Task: estimate the HISS result for interstitial Fe in monoclinic HfO2 in P21/c (net spin 3 μB at charge +3 and 4 μB at charge +2) (remark: a lower electronic state was found; the host also self-traps holes; such barriers missed their lab check, and real ones can be far lower).
Answer: hole capture barrier E_b (classical, CCD, initial charge state q = +2) 0.09 eV and hole capture barrier from Marcus theory (initial charge state +2) 0.07 eV

Q: What does r²SCAN+rVV10 give for the reaction O-Ta(NMe2)4* + NH3 → O-Ta(NH2)(NMe2)3* + HNMe2 (co-reactant's ligand exchange; following O-H* + Ta(NMe2)5 → O-Ta(NMe2)4* + HNMe2; the grafted Ta is bonded to one O of the surface) on α-cristobalite SiO2(101) with 4.9 single silanols per nm² (1.63 nm² cell) (remark: not checked against measurements)?
A: The precursor-state adsorption energy before reaction (negative = bound) is -0.62 eV, the reaction energy ΔE, separated reactants → separated products is 0.23 eV, the E_rxn at the most stable site found (separated products vs. separated reactants) is -0.11 eV, the ΔE_rxn from the separated reactants to the adsorbed products, prior to desorption is -0.67 eV and the desorption energy of the gaseous product is 0.90 eV.